Crystal; Space group; System; Method; As self-force constant along the softest principal axis [eV/Å²]; Intermediate principal value of the onsite force-constant tensor Φii of the arsenic atom [eV/Å²]; on-site force constant of As along the stiffest direction [eV/Å²]
magnesium oxide; -; As-on-O substitution, +1 charge state with 2 unpaired e⁻; r2SCAN; 15.8; 15.8; 21.3
zinc-blende boron phosphide; F-43m, no. 216; As-on-B substitution, q = +1, 1 unpaired spin; r2SCAN; 19.7; 19.7; 20.2